Calculated properties

DFT (LDA) predicts that CsMnO₂ in Fd-3m, cubic has a magnetization M of 0.98 μB/atom. SevenNet-0 (machine-learned potential) predicts that SrRhBr₆ in R-3m, rhombohedral has a formation enthalpy of -1.11 eV atom⁻¹. GFN1-xTB (tight binding) gives Pb₅SnSe₆ in P-3m1, trigonal (+3% biaxial strain parallel to (11-20)) an atomic volume of 26.2 Å3/atom. r²SCAN+D4 predicts that C7H4F2Se in P21/m (at 0.5 GPa) (remark: doubtful) has a harmonic average of the effective mass of holes over crystal directions of 4.825 mₑ.